DFT results

formula; symmetry; system; experiment; functional; remark; result
Li2MoF6 (lithium hexafluoromolybdate(IV)); P42/mnm; using the Li2CrF6 cell parameters; -; DFT (PBEsol); -; largest on-site spin moment 1.682 μ_B
Ba1 Fe2 O6 Ti1; R3; +2% strain along [0001], no Poisson relaxation; -; DFT (PBEsol); -; calculated minimum vertical band gap 0.681 eV
ordered In0.5GaAl0.5O3; Cm; +1.6% biaxial strain in (001), no Poisson relaxation; -; SevenNet-l3i5 (machine-learned potential); -; "ΔE vs. the undeformed cell 5.547 meV/atom; mean in-plane stress (negative in compression) 4.676 GPa"
Ca1 O4 Sr1 Ti1; I4mm; (001) biaxial strain, ε = -3%; -; SevenNet-0 (machine-learned potential); -; "ΔE vs. the undeformed cell 19.48 meV/atom; mean in-plane stress (negative in compression) -8.264 GPa"
C3 Si1; R3m; -; -; DFT (PBE); -; "theoretical density 3.251 g/cm³; ⟨d_NN⟩ 1.648 Å; a-axis length 2.838 Å; lattice constant c 14.08 Å; average C-site bond length (4 nearest neighbors) 1.724 Å"
ordered Hg0.5Zn0.5Se; P3m1; (10-10) biaxial strain, ε = -0.8%; -; HSE06 hybrid DFT; -; calculated E_gap 0.8 eV
Li1 Nb1 O2 S1; Cc; (001) biaxial strain, ε = +1.5%; -; SevenNet-0 (machine-learned potential); -; "ΔE vs. the undeformed cell 1.797 meV/atom; mean in-plane stress (negative in compression) 1.337 GPa"
B2 In1 N3; P3m1; -; -; DFT (PBEsol); -; bulk modulus 232 GPa
MgZnO2; Pmc21; -; Mg0.5Zn0.5O (alloy): band gap 4.5 eV (film); GW (G0W0@PBEsol); -; calculated E_gap 3.8 eV
La2FeAlO6; Fm-3m; -; -; r2SCAN meta-GGA; -; V/N 11 Å3/atom
ordered In0.5Ga0.5Te; I222; (001) biaxial strain, ε = -4.5%; -; r2SCAN meta-GGA; -; lowest optical phonon frequency at Γ (imaginary shown as negative) -52.30 cm-1
Al2 Ga1 Sb3; P3m1; -1.2% [0001] uniaxial strain; -; DFT-LDA; -; calculated minimum vertical band gap 0.200 eV
Co1 Fe1; C2/m; using the RuCo cell parameters; -; DFT (PBE); -; "⟨d_NN⟩ 2.448 Å; average Fe-site bond length (12 nearest neighbors) 2.631 Å"
C4 V1 Zr3; Pm-3m; (110) biaxial strain, ε = -1%; -; DFT (PBEsol); -; calculated E_gap 0.0 eV
PbGe2C; R3m; +0.8% biaxial strain in the (11-20) plane; -; DFT (PBEsol); -; "lattice constant c 19.27 Å; theoretical density 7.247 g/cm³; ⟨d_NN⟩ 2.184 Å; shortest C–neighbor distance in the first coordination shell 1.975 Å; longest C–X distance (X = first-shell neighbor) 1.975 Å; relative change in the (11-20) interplanar spacing -0.426 %"
ordered Ge1.5Si1.5N4; R3; -; -; DFT (PBE); -; CBM effective mass 0.36 mₑ
zinc-blende aluminium antimonide; -; (001) biaxial strain, ε = -4.5%; unstrained AlSb (cubic, F-43m): electronic permittivity 10.24, refractive index 3.2 (at 5000 nm); DFT (PBE); -; "lowest optical phonon frequency at Γ (imaginary shown as negative) 315.8 cm-1; ε_∞ (isotropic average) 11.77; mean long-wavelength refractive index 3.431"
MnPtCu; P3m1; -; -; revPBE; not the ground state; "electronic density of states near the Fermi level (within about 0.2 eV) 0.777 states/eV per atom; Fermi velocity averaged over the Fermi surface 4.051 10⁵ m/s; spin polarization near the Fermi level -34.78 %; largest on-site spin moment 3.374 μ_B"
ordered In0.5Ga0.5P0.5As0.5; P3m1; (0001) biaxial strain, ε = -1.6%; -; HSE03; -; calculated minimum vertical band gap 0.554 eV
Ir1 Pt1 Si2; P21/m; (100) biaxial strain, ε = -0.75%; -; RPBE; -; electronic density of states near the Fermi level (within about 0.2 eV) 0.137 states/eV per atom
Cu1 Ni1 Se1 Te1; R3m; under 12 GPa; -; DFT (PBEsol); -; "electronic density of states near the Fermi level (within about 0.2 eV) 0.573 states/eV per atom; Fermi velocity averaged over the Fermi surface 5.918 10⁵ m/s"
Li2 Nb1 O6 V1; R-3; -; -; TPSS; doubtful: it includes the strain energy of another functional's geometry; formation energy -2.4 eV per atom
Ru5Si3; Pbam; -1.2% uniaxial strain along [001]; -; DFT (PBE); -; electronic density of states near the Fermi level (within about 0.4 eV) 0.698 states/eV per atom
La2 S1 Se2; P-6m2; (10-10) biaxial strain, ε = -0.5%; -; r2SCAN meta-GGA; -; V/N 35 Å3/atom
Cl4 Cu1 Y1; P2/m; -; -; r2SCAN meta-GGA; doubtful; CBM effective mass 1.30 mₑ
Cu1 F4 Sc1; R-3m; -; -; r2SCAN meta-GGA; -; calculated E_gap 1.1 eV
ordered In0.5Al0.5As0.5Sb0.5; Pmm2; (001) biaxial strain, ε = -1.2%; -; PET-MAD-S 1.6 (machine-learned potential); without LO-TO splitting; highest phonon wavenumber at q = 0 (without LO–TO splitting) 333 cm-1
Co3 Fe1 Ni3 Ru1; P-4m2; +2% [100] uniaxial strain; -; MACE-MPA-0 (machine-learned potential); -; V/N 12 Å3/atom
pyrochlore Cd2Ru2O7; -; -; -; SevenNet-l3i5 (machine-learned potential); -; V/N 12 Å3/atom
O4 Ti1 W1; Cmmm; +2% [010] uniaxial strain; -; DFT (PBEsol); -; "longest Ti–X distance (X = first-shell neighbor) 2.037 Å; mean strain normal to the load axis -0.338 %"
Sn2CSi; R3m; -0.5% biaxial strain in the (0001) plane; -; PET-OMAD-S (machine-learned potential); -; V/N 21 Å3/atom
FeMg3S8; R-3; -; -; PET-OMat-S (machine-learned potential); -; formation energy -0.7 eV per atom